Calculated properties

compound	system	functional	remark	result
gaseous C2F5I	name: pentafluoroiodoethane	CCSD(T)//ωB97X-D3(BJ)	-	vertical ionization energy 10.47 eV; adiabatic ionization energy 10.21 eV
gaseous TeCl(NMe2)	name: chloro(dimethylamido)tellurium	ωB97M-V//ωB97X-D3(BJ)	not checked against measurements	vertical ionization energy 8.34 eV; adiabatic ionization energy 7.88 eV; vertical electron affinity 0.21 eV; adiabatic electron affinity 1.51 eV
gaseous Hf(NEt2)2	name: bis(diethylamido)hafnium	r2SCAN-D4//ωB97X-D3(BJ)	not checked against measurements	vertical ionization energy 5.57 eV; adiabatic ionization energy (the cation is rearranged) 4.72 eV
gaseous GaMe3(PH3)	name: trimethyl(phosphine)gallium	ωB97M-V//ωB97X-D3(BJ)	not checked against measurements	vertical ionization energy 9.02 eV; adiabatic ionization energy 7.99 eV
gaseous SiH(OEt)3	name: triethoxysilane	ωB97M-V//ωB97X-D3(BJ)	not checked against measurements	vertical ionization energy 10.28 eV; adiabatic ionization energy 9.48 eV
gaseous BClBr2	name: dibromochloroborane	B2GP-PLYP-D3(BJ)//ωB97X-D3(BJ)	-	vertical ionization energy 10.67 eV; adiabatic ionization energy 10.40 eV
gaseous TaMeCl	name: chloro(methyl)tantalum	B2GP-PLYP-D3(BJ)//ωB97X-D3(BJ)	not checked against measurements; a ground state's spin is unsure	vertical ionization energy 7.29 eV; adiabatic ionization energy 6.93 eV; vertical electron affinity 1.07 eV; adiabatic electron affinity 1.23 eV; anion vertical detachment energy 1.37 eV
gaseous Sn(O)Me2	name: dimethyloxotin	r2SCAN-D4//ωB97X-D3(BJ)	not checked against measurements	vertical ionization energy 8.42 eV; adiabatic electron affinity 1.34 eV; anion vertical detachment energy 2.00 eV
gaseous AlCl2(dmae)	name: dichloro(2-dimethylaminoethoxo)aluminium	r2SCAN-D4//ωB97X-D3(BJ)	not checked against measurements	vertical ionization energy 9.28 eV; adiabatic ionization energy 8.99 eV
gaseous HfF4(AsH3)	name: (arsine)tetrafluorohafnium	ωB97M-V//ωB97X-D3(BJ)	not checked against measurements	vertical ionization energy 11.46 eV; adiabatic ionization energy (the cation is in loosely held pieces) 9.61 eV; adiabatic electron affinity 0.22 eV; anion vertical detachment energy 1.43 eV
gaseous RuF(NH2)	name: amidofluororuthenium	r2SCAN-D4//ωB97X-D3(BJ)	not checked against measurements	vertical ionization energy 8.66 eV; adiabatic ionization energy 8.46 eV; vertical electron affinity 1.39 eV; adiabatic electron affinity 1.47 eV
gaseous CF2	name: difluorocarbene	ωB97M-V//ωB97X-D3(BJ)	-	vertical ionization energy 12.22 eV; adiabatic ionization energy 11.40 eV; adiabatic electron affinity 0.15 eV